{"formula": "La₂N₂S", "sg": "C2/c", "xc": "HSE", "computed band gap [eV]": 1.26}
{"formula": "TaRuTe₄", "sg": "C2/m", "xc": "r²SCAN", "net moment [μB per atom]": 0.00}
{"formula": "V₂W₂O₁₁", "sg": "P-1", "case": "(001)-oriented surface", "xc": "r2SCAN+U+rVV10", "surface energy [J/m²]": 0.52}
{"formula": "GdAg₂₄Al₇F₄₈", "sg": "P-1", "xc": "HSE", "computed band gap [eV]": 3.22}
{"formula": "BaIn₂SiS₆", "sg": "P3₁", "xc": "HSE06+D3", "computed band gap [eV]": 3.35}
{"formula": "MgNiHfTi3O10", "sg": "P2/m", "case": "(011) surface, slab: large", "xc": "the study of adsorption in HSE06 (starting from r2SCAN's structures)", "adsorption energy of OH by HSE06 [eV]": 1.37}
{"formula": "In₂AsP", "sg": "I-42d", "xc": "HSE", "computed band gap [eV]": 0.91}
{"formula": "InGa₅(OH)₆F₁₂", "sg": "P-1", "case": "non-spin-polarized", "xc": "r²SCAN", "energy of formation [eV per atom]": -2.21}
{"formula": "NaSbO₂(OH)₂", "sg": "C2/m", "xc": "HSE", "computed band gap [eV]": 4.57}
{"formula": "Sc₂Fe₃Co", "sg": "R-3m", "xc": "r²SCAN", "highest zone-centre line's slope with pressure [cm⁻¹ per GPa]": 5.22, "highest zone-centre line's Grüneisen parameter": 2.06, "highest Raman-active line's slope with pressure [cm⁻¹ per GPa]": 2.36, "least Grüneisen parameter of a zone-centre line above 50 cm⁻¹": 0.49, "bulk modulus under hydrostatic pressure [GPa]": 128, "highest vibration at Γ, without the longitudinal shift [cm⁻¹]": 324}
{"formula": "CaGdSc₄O₈", "sg": "Pmn2₁", "xc": "r²SCAN", "shear modulus [GPa]": 91, "Young's modulus [GPa]": 230}
{"formula": "TaNTe", "sg": "P4/nmm", "xc": "r²SCAN", "energy of formation [eV per atom]": -0.66}